Compound  System  Theory  Bader charge of the reacting Pt atom at the transition state [e]  Bader charge of the reacting O atom at the transition state [e]  Bader charge of the reacting Mo atom at the transition state [e]  Bader charge of the reacting Cl atom at the transition state [e]
Pt (111), bare  reaction [C2H3O2]* + MoCl5 → Cl* + [C2H3O2]MoCl4* at a full inhibitor layer of acetic acid (bound by AcOH → C2H3O2* + ½ H2; 7.2 per nm²), less one molecule per cell,, supercell area of 1.67 nm²  r2SCAN+rVV10  0.06  -1.13  2.15  -0.50